We ran r²SCAN on NbW3CN3 in P-6m2 and found that its length of lattice vector a is 5.803 angstrom, its length of lattice vector c is 2.846 angstrom, its density is 13.97 g cm⁻³ and its mean nearest-neighbor separation is 2.194 angstrom.

When AlInSi2O7 in C2 is calculated with MACE-MPA-0 (machine-learned potential), the formation energy per atom is -2.70 eV/atom.

When GaAlIn3BAs6 in Cm is calculated with GW (G0W0@HSE06), the calculated E_gap is 0.79 eV.

When ZnZr6Sn in P-6m2 is calculated with DFT-LDA, the density of states within about 0.2 eV of the Fermi energy is 0.862 states/eV per atom.

When Cd2SeS in Cmmm is calculated with DSH+SOC, the calculated E_gap is 2.39 eV.

When ZrIrNiSi2 in I-4m2 (on the lattice of ZrCoNiSi2) is calculated with SevenNet-0 (machine-learned potential), the lowest q = 0 optical phonon frequency ν_opt (minus sign if imaginary) is 119.8 cm⁻¹.

We ran PET-MAD-S 1.6 (machine-learned potential) on Ga7Al in Fm-3m and found that its Hill shear modulus is 2.72 GPa, its E_VRH is 8.03 GPa, its C11 is 54.40 GPa, its C12 is 52.12 GPa, its C44 is 4.81 GPa and its ν (Hill average) is 0.475.

When ScZn3AlO6 in R3m is calculated with DFT-LDA, the formation energy per atom is -2.61 eV/atom.

We ran r²SCAN on Ga2PAs in Pmn2_1 and found that its lowest q = 0 optical phonon frequency ν_opt (minus sign if imaginary) is 79.03 cm⁻¹, its average lattice thermal conductivity at 300 K is 38.99 W m⁻¹ K⁻¹ and its isotropic average of the lattice thermal conductivity tensor at 300 K in the absence of isotopic disorder is 40.07 W m⁻¹ K⁻¹. Measurements on GaP0.5As0.5 (alloy, F-43m) find a thermal conductivity of 0.14 W/(cm K) (polycrystal, 273 K, Te-, Se- or Si-doped, n = 2-4e18 cm-3).

We ran DFT-LDA on Na2S in Pnma and found that its calculated E_gap is 2.00 eV.

We ran GGA-PBEsol on BeCd4SeTe4 in Imm2 and found that its lowest q = 0 optical phonon frequency ν_opt (minus sign if imaginary) is 27.73 cm⁻¹.

When Li2HgSiSe4 in I-42m is calculated with GGA-PBEsol, the orientationally averaged effective hole mass (harmonic average) is 1.270 m_0, the Hill shear modulus is 14.11 GPa, the E_VRH is 37.61 GPa, the C11 is 55.45 GPa and the C12 is 37.59 GPa.

We ran PET-MAD-S 1.6 (machine-learned potential) on TiZn2Ge in C2/m and found that its maximum zone-centre vibrational frequency of the computational cell is 278.4 cm⁻¹.

We ran HSE on Hf2S in P63/mmc (remark: without LO-TO splitting) and found that its highest-frequency Γ mode without LO–TO splitting is 326 cm⁻¹.

When HgPb2I4 in C2/m is calculated with HSE, the electron band mass is 0.36 m_0.

We ran rVV10 on Sn3Zn3Te5Se in Cm and found that its Hill shear modulus is 12.37 GPa, its E_VRH is 31.89 GPa and its ν (Hill average) is 0.289.

We ran r²SCAN on stannite copper zinc silicon sulfide in I-42m (remark: without LO-TO splitting) and found that its highest-frequency Γ mode without LO–TO splitting is 501 cm⁻¹.

When Ti2PtS3Se3 in P3m1 is calculated with HSE06+D3(BJ), the lowest q = 0 optical phonon frequency ν_opt (minus sign if imaginary) is 32.97 cm⁻¹.

We ran r²SCAN on SnSiO4 in P-42_1m (remark: doubtful: two programs disagree under PBEsol) and found that its average lattice thermal conductivity at 300 K is 15.32 W m⁻¹ K⁻¹, its κ_ph(300 K) perpendicular to the c axis is 13.64 W m⁻¹ K⁻¹ and its isotropic average of the lattice thermal conductivity tensor at 300 K in the absence of isotopic disorder is 15.71 W m⁻¹ K⁻¹.

We ran DFT-LDA on indium monotelluride in R3m (-4.5% biaxial strain in the (0001) plane, other dimensions held) and found that its strain energy E_s is 37.99 meV atom⁻¹ and its mean in-plane stress (negative in compression) is -4.364 GPa.

When GeNb3C3Sn in Pmm2 is calculated with rVV10, the lowest q = 0 optical phonon frequency ν_opt (minus sign if imaginary) is 34.78 cm⁻¹.

When Ti4TaV3Mn2 in Amm2 is calculated with HSE12s, the density of states within about 0.4 eV of the Fermi energy is 0.741 states/eV per atom.

When Y3CuGa2Al3 in P-62m is calculated with r²SCAN, the phonon contribution to the basal-plane electrical resistivity at 300 K is 40.35 μΩ-cm, the c-axis electron-phonon resistivity at 300 K is 54.34 μΩ-cm, the total EPC strength λ is 0.448 and the electron mean free path at 300 K is 4.912 nm.

When Ba4H4At3I in I4mm is calculated with GGA-PBEsol, the orientationally averaged effective hole mass (harmonic average) is 0.568 m_0, the Hill shear modulus is 16.14 GPa, the E_VRH is 40.39 GPa, the C11 is 59.49 GPa and the C12 is 13.91 GPa.

When MgTi2Au3 in P4/mmm is calculated with DFT-LDA (remark: doubtful: it includes the strain energy of another functional's geometry), the formation energy per atom is -0.45 eV/atom.

When Sn2PbSi5 in P-42m is calculated with GGA-PBEsol, the average volume per atom is 25.5 Å^3/atom.

We ran r²SCAN+D3(BJ)-ATM on ScSb3Se4S2 in Pm and found that its electron band mass is 0.34 m_0.

When TaGaSeCl4 in C2 is calculated with rVV10, the B_0 is 19 GPa.

When CuGa3As2Te2 in P-4m2 is calculated with r²SCAN, the lowest q = 0 optical phonon frequency ν_opt (minus sign if imaginary) is 50.36 cm⁻¹.

When Rb2AcYS4 in P2/m (on the lattice of Rb2AcYSe4) is calculated with HSE, the calculated E_gap is 3.59 eV.

We ran HSE on Pb3Sn2Se2Te3 in R3m and found that its calculated lowest direct band-gap energy E_dir is 0.486 eV.

When Mg3V2O8 in Cmce (+1.5% biaxial strain in the (100) plane) is calculated with GGA-PBEsol, the total (electronic + ionic) dielectric constant is 9.8. As measured, unstrained Mg3V2O8 (Cmce) has a static permittivity of 9.4 (ceramic, microwave frequency).